- Li5SbO5 in C2/m: PBEsol E_f -1.97 eV/atom
- LiCl(001) in P4_2/mnm, 11.8 Å thick film: r2SCAN electron affinity 1.19 eV
- ZrMnPt2(100) in I-4m2, 7.8 Å thick film: PBEsol calculated VBM–CBM gap 0.00 eV
- In5Se(010) in Cm, 5.8 Å thick film: PBEsol surface energy per unit area 0.41 J m-2
- Ca4Au5Si3 in Cm, neutral calcium-site vacancy (V_Ca) (next to 7 Au, 4 Ca and 5 Si), 36-site supercell, all Δμ = 0 relative to the elemental phases: PBEsol E_f 2.95 eV
- Ti2NbSn in Fm-3m, Al substituting for Sn, 1 in 8: PET-OMAD-S (machine-learned potential) substitution energy 0.21 eV
- CaNiPt3O8 in R-3m, neutral Ni-on-Pt antisite, 26-atom cell, from the pure elements: BEEF-vdW (remark: doubtful: it includes the strain energy of another functional's geometry) E_f -0.85 eV
- MgInGaO4 in Imma, zinc on the indium site (Zn_In), substitution level 1/4: HSE06 calculated largest energy gap near the Fermi level 2.799 eV, total spin magnetic moment of the cell 1 μB, largest local spin magnetic moment μ_spin 0.255 μB
- KCrSeTe(11-20) in R3m, 3.9 Å thick film: r2SCAN+rVV10 work function Φ 3.87 eV
- HfIrCoAl in F-43m, neutral aluminum-site vacancy (V_Al), cell size N_atoms = 32: PBEsol+DMFT largest paramagnetic-state d-shell local moment at long times 0.593 μB, maximum equal-time d-shell moment 1.491 μB
- SrCuCo2F8(010) in Cmmm, 7.2 Å thick film: PBEsol+SOC (remark: doubtful: it includes the strain energy of another functional's geometry) surface energy per unit area 0.29 J m-2
- rock-salt HfN, cadmium on the hafnium site (Cd_Hf), 12.5% Cd doping: HSE06 DOS within ~0.4 eV of E_F 0.236 states/eV per atom
- Sc5AsSe5(100) in C2/m, 17.1 Å thick film: r2SCAN average nearest-neighbor distance 2.656 Å, slab thickness between the outermost nuclei 15.77 Å, shortest nearest-neighbor distance 2.547 Å
- LiBa2AlS4 in P2_1/m: PBEsol (remark: without LO-TO splitting) top zone-centre optical mode 463 1/cm
- TaAu2Cu in P4/mmm: EAM (force field) (remark: doubtful: it relaxed to a cell whose proportions differ from the given one's by over 8%) second-order elastic constant C44 61.33 GPa, Voigt-Reuss-Hill Poisson ratio ν_VRH 0.421, longitudinal wave speed c_L in a polycrystal 3.055 km s⁻¹, transverse acoustic velocity v_T in polycrystalline form 1.128 km s⁻¹, Θ_D (elastic) 149.9 K
- GdTaO4 in P2/c, vanadium on the tantalum site, substitution level 1/4: PBEsol total spin magnetic moment of the cell 28 μB, largest local spin magnetic moment μ_spin 6.871 μB